## Cs1 Li1 O2 Pd1 (C2/m)
HISS results
me*: 0.62 m_e

## Cl1 F2 K1 (R-3m)
r²SCAN results
me*: 1.35 m_e